Simulation summary

PET-OMat-S (machine-learned potential) gives the (110) facet of TiSnS₂Se₂ (Imm2) (5.1 Å film) a surface energy of 0.19 J/m2. HSE06 hybrid DFT predicts that the (100) facet of Sr-Hf-Ir-Al compound SrHfIr₂Al (I4̄m2) (12.7 Å film) (remark: doubtful: it includes the strain energy of another functional's geometry) has a surface energy of 1.40 J/m2. DFT-LDA predicts that the (100) facet of Sc-Cu-Zn compound Sc₂Cu₂Zn₃ (C2/m) (4.2 Å film) (remark: doubtful: it includes the strain energy of another functional's geometry) has a surface energy of 1.85 J/m2. HSE06 hybrid DFT predicts that the (001) facet of Tl₂HgBr₄ (thallium mercury bromide) (C2/m) (14.8 Å film) has a surface energy of 0.03 J/m2. vdW-DF-cx gives the (001) surface of Ta2MoO6 (P42/mnm) (17.0 Å film) (remark: doubtful: it includes the strain energy of another functional's geometry) a surface energy of 2.52 J/m2. r2SCAN meta-GGA gives the (100) facet of TaWN (tantalum tungsten nitride) (P4/nmm) (6.1 Å film) a surface energy of 3.61 J/m2. DFT (PBEsol) gives the (11-20) surface of ZrAuIn (P63/mmc) (7.2 Å film) a surface energy of 1.45 J/m2. HSE03 gives the (100) surface of AgCd2AlS4 (I-42m) (8.6 Å film) (remark: doubtful: it includes the strain energy of another functional's geometry) a surface energy of 0.64 J/m2. MACE-MPA-0 (machine-learned potential) gives the (311) facet of L12 TaIr₃ (5.9 Å film) a surface energy of 3.12 J/m2. HSE06 hybrid DFT predicts that the (010) facet of Sr₃SSe₂ (Immm) (9.2 Å film) has a surface energy of 0.37 J/m2. SevenNet-l3i5 (machine-learned potential) predicts that the (110) facet of Y-Ni-Au compound Y₅NiAu₄ (P4/mmm) (5.0 Å film) has a surface energy of 0.67 J/m2. PET-OMat-S (machine-learned potential) predicts that the (112̄0) facet of In₃Al₂N₂P₃ (R3m) (7.6 Å film) has a surface energy of 0.71 J/m2. Stillinger-Weber (force field) gives the (100) facet of Cd₂HgS₂Se (Cmc2₁) (12.6 Å film) a surface energy of 0.89 J/m2. r2SCAN meta-GGA predicts that the (110) facet of Mg-Ni-Ag compound Mg₂NiAg (P4/mmm) (15.2 Å film) has a surface energy of 1.16 J/m2. r2SCAN meta-GGA predicts that the (110) facet of Zr-Pd-Ni-Sn compound ZrPdNiSn (F4̄3m) (6.8 Å film) has a surface energy of 1.45 J/m2. DFT-LDA predicts that the (010) facet of Pd-Au-Al compound Pd₃Au₂Al (Cmmm) (18.6 Å film) (remark: doubtful: it includes the strain energy of another functional's geometry) has a surface energy of 2.02 J/m2.